DFT results

According to r²SCAN, a (101̄1)-oriented slab of FeSn (about 8 Å thick, with In for the outermost Sn) has a DOS within ~0.2 eV of EF of 0.514 states/eV per atom, a spin polarization P close to the Fermi level of -30.78 % and a maximum spin magnetic moment on a single atom of 2.921 Bohr magnetons.